{"compound": "SrAgGa", "space_group": "C2/m", "method": "r²SCAN", "electronic density of states at the Fermi level N(EF) [per eV per atom]": 0.38}
{"compound": "BaNiRuP2", "space_group": "I-4m2", "method": "r²SCAN", "electronic density of states at the Fermi level N(EF) [per eV per atom]": 0.62}
{"compound": "ScTiAg", "space_group": "Cmcm", "method": "r²SCAN", "electronic density of states at the Fermi level N(EF) [per eV per atom]": 0.80}
{"compound": "YPtSn", "space_group": "Pnma", "method": "r²SCAN", "electronic density of states at the Fermi level N(EF) [per eV per atom]": 0.42}
{"compound": "Ti3Au2Zn4", "space_group": "C2/m", "method": "r²SCAN", "electronic density of states at the Fermi level N(EF) [per eV per atom]": 0.54}
{"compound": "Li2CrUSe4", "space_group": "P2/m", "method": "r²SCAN", "electronic density of states at the Fermi level N(EF) [per eV per atom]": 0.25}
{"compound": "Sr2RhIrSn4", "space_group": "Amm2", "method": "r²SCAN", "electronic density of states at the Fermi level N(EF) [per eV per atom]": 0.42}
{"compound": "TaCoRuGa", "space_group": "F-43m", "method": "r²SCAN", "electronic density of states at the Fermi level N(EF) [per eV per atom]": 0.32}
{"compound": "SrLaMg2", "space_group": "P4/mmm", "method": "r²SCAN", "electronic density of states at the Fermi level N(EF) [per eV per atom]": 0.79}
{"compound": "Y3ScIn", "space_group": "Cmcm", "method": "r²SCAN", "electronic density of states at the Fermi level N(EF) [per eV per atom]": 0.78}
{"compound": "Sr2PdCu3As4", "space_group": "P-4m2", "method": "r²SCAN", "electronic density of states at the Fermi level N(EF) [per eV per atom]": 0.41}
{"compound": "Sc8CAs3Se3", "space_group": "R-3m", "method": "r²SCAN", "electronic density of states at the Fermi level N(EF) [per eV per atom]": 0.66}
{"compound": "ordered Hf0.75Zr0.25Si", "space_group": "Pm", "method": "r²SCAN", "electronic density of states at the Fermi level N(EF) [per eV per atom]": 0.20}
{"compound": "CaNiSn2", "space_group": "Cmcm", "method": "r²SCAN", "electronic density of states at the Fermi level N(EF) [per eV per atom]": 0.33}
{"compound": "TbCu4In", "space_group": "F-43m", "method": "r²SCAN", "electronic density of states at the Fermi level N(EF) [per eV per atom]": 0.035}
{"compound": "HfTaIr6", "space_group": "P4/mmm", "method": "r²SCAN", "electronic density of states at the Fermi level N(EF) [per eV per atom]": 0.44}
{"compound": "Y4CNS2", "space_group": "P-3m1", "method": "r²SCAN", "electronic density of states at the Fermi level N(EF) [per eV per atom]": 0.25}
{"compound": "SrPd2P2", "space_group": "I4/mmm", "method": "r²SCAN", "electronic density of states at the Fermi level N(EF) [per eV per atom]": 0.36}
{"compound": "NiH", "space_group": "Fm-3m", "method": "r²SCAN", "electronic density of states at the Fermi level N(EF) [per eV per atom]": 0.37}
{"compound": "AgZn4Al5", "space_group": "C2/m", "method": "r²SCAN", "electronic density of states at the Fermi level N(EF) [per eV per atom]": 0.31}
{"compound": "SrGaSb", "space_group": "Pnma", "method": "r²SCAN+rVV10", "electronic density of states at the Fermi level N(EF) [per eV per atom]": 0.056}
{"compound": "Y2NiIr2", "space_group": "C2/c", "method": "r²SCAN", "electronic density of states at the Fermi level N(EF) [per eV per atom]": 0.68}
{"compound": "PtGaSi", "space_group": "F-43m", "method": "r²SCAN", "electronic density of states at the Fermi level N(EF) [per eV per atom]": 0.34}
{"compound": "AgAu7In2Sn2", "space_group": "I4/mmm", "method": "r²SCAN", "electronic density of states at the Fermi level N(EF) [per eV per atom]": 0.35}
{"compound": "La10Ge3Se7", "space_group": "C2/m", "method": "r²SCAN+rVV10", "electronic density of states at the Fermi level N(EF) [per eV per atom]": 0.38}
{"compound": "Ba3Mg3Zn8", "space_group": "Immm", "method": "r²SCAN", "electronic density of states at the Fermi level N(EF) [per eV per atom]": 0.47}
{"compound": "Fe2Co5Ir", "space_group": "I4/mmm", "method": "r²SCAN", "electronic density of states at the Fermi level N(EF) [per eV per atom]": 0.64}
{"compound": "Hf4CoP", "space_group": "P4/mcc", "method": "r²SCAN", "electronic density of states at the Fermi level N(EF) [per eV per atom]": 0.86}
{"compound": "La3Ni4Ge2", "space_group": "C2/m", "method": "r²SCAN", "electronic density of states at the Fermi level N(EF) [per eV per atom]": 0.77}
{"compound": "Sc2Zn16Sn", "space_group": "R3m", "method": "r²SCAN", "electronic density of states at the Fermi level N(EF) [per eV per atom]": 0.24}
{"compound": "AlTi4N2S", "space_group": "P-6m2", "method": "r²SCAN", "electronic density of states at the Fermi level N(EF) [per eV per atom]": 0.54}
{"compound": "Mn2Al5", "space_group": "P63/mmc", "method": "r²SCAN", "electronic density of states at the Fermi level N(EF) [per eV per atom]": 0.28}